{"formula": "Bi3SbS3Te3", "sg": "Cm", "case": "I substituting for S (next to 3 Bi), 1 in 9", "xc": "HSE06+D3(BJ)", "calculated maximum gap around the Fermi energy [eV]": 0.703, "calculated gap between the highest occupied and lowest unoccupied levels [eV]": 0.000}
{"formula": "BaSr3Pd2Ag6Ga8", "sg": "Fmm2", "xc": "PET-MAD-S 1.6 (machine-learned potential)", "shear modulus (VRH average) [GPa]": 21.41, "polycrystalline Young's modulus (Hill) [GPa]": 57.49, "max. Γ phonon freq. (computed cell) [cm^-1]": 197.2, "Poisson's ratio (Hill)": 0.342, "polycrystalline longitudinal sound velocity [km/s]": 3.589, "polycrystalline shear wave velocity [km/s]": 1.757}
{"formula": "Au5Ag6Ga", "sg": "Immm", "case": "(001) surface, 6.0 Å film", "xc": "r²SCAN+SOC", "electron work function [eV]": 4.6}
{"formula": "ScNiGa4", "sg": "P21/m", "case": "Pb substituting for Ga (2-fold site), 1 in 16", "xc": "DFT (r2SCAN)", "D(E) averaged from about 0.4 eV below to about 0.4 eV above EF [states/eV per atom]": 0.290}
{"formula": "Cd4HgS4Se", "sg": "R3m", "xc": "DFT (PBEsol)", "direction-averaged hole mass mh (harmonic mean) [m_e]": 0.166}
{"formula": "monoclinic magnesium lead selenide Mg3Pb4Se7", "sg": "C2/m", "xc": "DFT (PBEsol)", "wavenumber of the lowest-lying optical phonon at the Brillouin zone centre (negative if imaginary) [cm^-1]": 42.47}
{"formula": "Sc2As", "sg": "P-62m", "xc": "DFT (PBEsol)", "D(E) averaged from about 0.2 eV below to about 0.2 eV above EF [states/eV per atom]": 1.239}
{"formula": "monoclinic NiNaSO4F", "sg": "C2/c", "case": "Ca on the Na site, 1 in 4", "xc": "r²SCAN+rVV10", "remark": "not the ground state", "net spin magnetization integrated over the cell [μ_B]": 7, "largest single-site spin moment (m_max) [μ_B]": 1.546}